DFT results

When Ga4P3N (space group Pm-3m, cubic) is calculated with DFT-HSE06 (remark: doubtful: it includes the strain energy of another functional's geometry), the enthalpy of formation is 0.27 eV/atom.
We ran DFT-PBEsol on Cd7S5SeTe (space group R3m, rhombohedral) and found that its enthalpy of formation is -0.47 eV/atom.
When C2HCl5 (space group P21/c) is calculated with DFT-r2SCAN (remark: doubtful: it includes the strain energy of another functional's geometry), the enthalpy of formation is -0.29 eV/atom.
When Zr4RhCu (space group Cmmm) is calculated with DFT (LDA) (remark: doubtful: it includes the strain energy of another functional's geometry), the enthalpy of formation is -0.33 eV/atom.
We ran SOGGA on CdAg3 (space group Pm-3m, cubic) and found that its enthalpy of formation is -0.06 eV/atom.
When FrLiHgS2 (space group I-4m2, tetragonal) is calculated with PET-MAD-S 1.6 (machine-learned potential), the enthalpy of formation is -1.02 eV/atom.
When TiMnS8 (space group P422, tetragonal) is calculated with DFT-r2SCAN, the enthalpy of formation is -0.38 eV/atom.
We ran MACE-MPA-0 (machine-learned potential) on PbAu2SiSe4 (space group I222, orthorhombic) and found that its enthalpy of formation is -0.30 eV/atom.